Simulation summary

[PBEsol] Cd3HgSeSTe2 (P3m1): volume = 30.4 Å³/atom
[PBEsol] W2CoPt (Pmm2), at 8 GPa: volume = 13.7 Å³/atom